First-principles data

Within CHGNet 0.3.0 (machine-learned potential), K₄HfCO₆ (#44) is found to have a shear modulus (Hill average) of 11.71 GPa, a Young's modulus (Hill average) of 31.59 GPa, a Poisson's ratio (Hill average) of 0.349, a longitudinal speed of sound in a polycrystal of 3.883 km/s, a transverse speed of sound in a polycrystal of 1.869 km/s and an elastic Debye temperature of 237.4 K.
stannite Cu₂ZnSnSe₄ (+1.5% biaxial strain in the (100) plane, other dimensions held) was studied in DFT (PBEsol), where its energy relative to the unstrained cell equals 4.163 meV/atom and its mean in-plane stress, positive in tension equals 1.987 GPa.
A sheet of CrPCl was studied in WC (remark: doubtful), where its electron affinity equals 5.40 eV.
Ge3Si5 (Pmm2) was studied in Tersoff (force field) (remark: without LO-TO splitting), where its highest zone-center phonon frequency equals 519 cm⁻¹.